Computed values

At the r²SCAN+rVV10 level, K2Ca4AuSnSb2 in I4/mmm shows a ΔE_f of -0.86 eV atom⁻¹.

According to r²SCANh, triclinic Ca₁₆La₇ZnSb₈O₄₈ in P1 has a density of 5.16 g/cm³ and an energy above the lowest-energy combination of other phases of 78 meV/atom.

At the r2SCAN meta-GGA level, Cᵢ in hexagonal TbNi₄B in P6/mmm (remark: 4f moments left out) shows an E_bind (single C interstitial) of -1.16 eV, an effective volume of one added carbon atom of 9.0 Å3 and a Δμ_tot of the cell upon incorporation of a single C atom of 0.00 μ_B.

At the DFT-LDA level, orthorhombic LaNiSi₂ in Cmcm shows a density of 6.15 g/cm³ and a total DOS at the Fermi energy of 0.46 per eV per atom.

At the r2SCAN meta-GGA level, tetragonal BeZnGe₂As₄ in I4̄ shows an ε_elec from r2SCAN of 12.16.

According to HSE06 hybrid DFT, tetragonal Cu₆Fe₂SnS₈ in P4̄m2 has a calculated energy gap of 1.04 eV.

At the r²SCAN+rVV10 level, cubic CdTe shows a density of 5.75 g/cm³ and an atomization energy per atom of 2.43 eV atom⁻¹. Experiment gives it a density of 5.87 g/cm³ (cubic, 300 K) and a cohesive energy of 2.08 eV per atom (zincblende).

At the r2SCAN meta-GGA level, tetragonal ZrTiCu₂GeSi in I4mm shows an average energy of a set of vacancies of 2.24 eV.

According to r2SCAN meta-GGA, hexagonal Mg₂RhP in P6₃/mmc has a total magnetic moment per atom of 0.00 Bohr magnetons per atom.

According to QSGW, Ba3Cd2As2S2 in R-3m has a calculated energy gap of 1.78 eV.

At the r2SCAN meta-GGA level, rhombohedral Nb₄ZnIn₂C₂ in R3m shows a density of 7.89 g/cm³, an energy above the lowest-energy combination of other phases of 95 meV/atom, an atomization energy per atom of 5.62 eV atom⁻¹ and a total DOS at the Fermi energy of 0.51 per eV per atom.

According to HSE06 hybrid DFT, Ta2VO3(AsO4)3 in P-1 has a calculated energy gap of 3.48 eV.